DFT results

formula & theory & remark & result & measured \\
\hline
amorphous SiO$_2$/largely crystalline HfO$_2$ with a mixed oxide layer of 50% Mg and 50% W at 3.6×10¹⁴ cations/cm² & r²SCAN & a learned potential made the glass; this method failed its lab check & ΔV$_T$ -0.209 V; change in thickness on adding the layer 1.501 Å; per-cation energy referenced to the corresponding crystalline oxide 0.182 eV & - \\
1L-SnS/1L-ZrNCl & r2SCAN+rVV10 with HSE06 band edges & unreliable, as it has next to no gap; this method failed a lab check: barrier for holes & hole barrier from the bottom layer into the top layer -2.338 eV & - \\
YB$_{12}$(110)/BeSe(110) & r2SCAN+rVV10 with HSE06 band edges & this method failed a lab check: a barrier's change between two metals on one substrate & n-type Schottky barrier 1.44 eV; p-type Schottky barrier 1.89 eV & - \\
YSb(100)/SnO(001) stack & r2SCAN+rVV10 & this method failed a lab check: work of separation & ideal work of separation 0.33 J m⁻² & - \\
film of Sb on ZnSe(110) & r²SCAN & - & interfacial energy 0.63 J m⁻² & - \\
GeSb$_2$Te$_4$(0001) covered by Cu$_2$HgGeS$_4$(110) & r2SCAN+rVV10 with HSE06 band edges & - & hole barrier from the film into the substrate -0.79 eV & - \\
F-43m BP(110) on P-3m1 HfS2(0001) & r2SCAN+rVV10 & - & ideal work of separation 0.29 J m⁻²; shortest distance across the interface 3.46 Å; interface dipole 0.04 eV & - \\
VRh$_3$(111)/Pt$_3$Si(110) stack & r2SCAN+rVV10 & - & ideal work of separation 4.69 J m⁻²; shortest distance across the interface 2.43 Å; contact potential difference Φ(film) − Φ(substrate) -0.50 eV & - \\
film of Cu$_2$As on GaN(10-10) & r²SCAN & - & interfacial energy 1.37 J m⁻² & - \\
In$_{0.4375}$Al$_{0.375}$Ga$_{0.1875}$As/In$_{0.125}$Al$_{0.75}$Ga$_{0.125}$As$_{0.75}$Sb$_{0.25}$ heterojunction, strained to InP (001) & HSE06+SOC & - & electron barrier from the first layer into the second layer 0.473 eV; hole barrier from the first layer into the second layer -0.105 eV; calculated band gap E$_g$ of the first layer 1.199 eV; calculated band gap E$_g$ of the second layer 1.568 eV & - \\
amorphous Ta$_{0.6}$Ge$_{0.4}$O$_{2.3}$/Ge$_7$Sn heterojunction & dielectric-dependent PBE0 & a learned potential made the glass; this method failed its lab check & calculated band-gap energy of the gate insulator 6.258 eV & - \\
film of Be$_5$Au on GaN(0001) & r2SCAN with HSE06 band edges & this method failed its lab check & n-type Schottky barrier -0.32 eV; p-type Schottky barrier 3.47 eV & - \\
crystalline Ir$_3$Pd/amorphous ZrO$_2$ stack, with 4.5 interfacial O atoms per nm² & r2SCAN with HSE06 band edges & a learned potential made the glass; doubtful & p-type Schottky barrier 2.305 eV & - \\
SrHg(110)/CaTa$_4$O$_{11}$(11-20) stack & r2SCAN+rVV10 & this method failed a lab check: work of separation & ideal work of separation 1.48 J m⁻² & - \\
NbTe2 on InGaP2(110) & r2SCAN with HSE06 band edges & this method failed its lab check & n-type Schottky barrier 1.09 eV; p-type Schottky barrier 0.64 eV & - \\
RuSi(100)/PtS(001) stack & r2SCAN+rVV10 & - & ideal work of separation 2.31 J m⁻²; shortest distance across the interface 2.32 Å; interface dipole -0.80 eV & - \\
I4/mmm Y2BiO2(103) on Pm-3m RuAl(100) & r2SCAN+rVV10 & - & ideal work of separation 2.70 J m⁻²; shortest distance across the interface 2.06 Å; contact potential difference Φ(film) − Φ(substrate) -0.91 eV & - \\
film of WGe$_2$ on AlGaN$_2$(10-10) & r2SCAN with HSE06 band edges & this method failed its lab check & n-type Schottky barrier 1.56 eV; p-type Schottky barrier 2.62 eV & - \\
film of Cr$_3$Si on AlGaN$_2$(000-1) & r²SCAN & - & interfacial energy 2.32 J m⁻² & - \\
film of ZrH on BeTe(001) & r²SCAN & - & interfacial energy 0.09 J m⁻² & - \\
P213 PdGa(100) on C2/m In2Si2O7(010) & r2SCAN+rVV10 & - & shortest distance across the interface 1.86 Å; interface dipole -0.04 eV & - \\
Pm-3m NdZn(100) on P4/nmm WO3(001) & r2SCAN+rVV10 with HSE06 band edges & this method failed a lab check: a barrier's change between two metals on one substrate; 4f levels left out & n-type Schottky barrier -1.01 eV; p-type Schottky barrier 2.67 eV & - \\
amorphous B0.9Mg0.1O1.45 on GaN & dielectric-dependent PBE0 & a learned potential made the glass & calculated band-gap energy of the gate insulator 9.547 eV & - \\
V(110)/trigonal GeO$_2$(10-11) & r2SCAN+rVV10 with HSE06 band edges & this method failed a lab check: a barrier's change between two metals on one substrate & n-type Schottky barrier 0.20 eV; p-type Schottky barrier 5.23 eV & - \\
YPd$_3$(110)/CaCrO$_4$(101) stack & r2SCAN+rVV10 & this method failed a lab check: work of separation & ideal work of separation 1.84 J m⁻² & - \\
film of RuB$_2$ on Si(111) & r²SCAN & - & interfacial energy 1.00 J m⁻² & - \\
P4/mmm TaRu(110) on R-3m Ba3P2O8(01-15) & r2SCAN+rVV10 & this method failed a lab check: work of separation & ideal work of separation 1.49 J m⁻² & - \\
AlAs/Si$_{1-x}$Ge$_x$ (x = 0.875) heterojunction, strained to GaAs (110) & HSE06+SOC & - & hole barrier from the first layer into the second layer -1.183 eV; calculated band gap E$_g$ of the first layer 1.969 eV; calculated band gap E$_g$ of the second layer 0.764 eV & - \\
film of Os on Si(111) & r2SCAN with HSE06 band edges & - & n-type Schottky barrier 0.56 eV; p-type Schottky barrier 0.56 eV & Os on Si: Schottky barrier for electrons 0.7 eV (300 K, n-type, highest reported value) \\
BaAg$_5$(11-21)/Pb$_3$O$_4$(100) stack & r2SCAN+rVV10 & this method failed a lab check: work of separation & ideal work of separation 1.23 J m⁻² & - \\
ReRu on amorphous HfO2 & r²SCAN & a learned potential made the glass; this method failed a lab check: effective work function on HfO₂ & metal gate effective work function 4.348 eV & - \\
RuAl(110)–SrF$_2$(111) (fluorite structure) interface & r2SCAN+rVV10 & this method failed a lab check: a work of adhesion's change between two substrates & ideal work of separation 0.51 J m⁻²; metal–substrate work of adhesion W$_a$ (not exceeding 2σ_metal) 0.51 J m⁻²; contact angle θ 144 degrees & - \\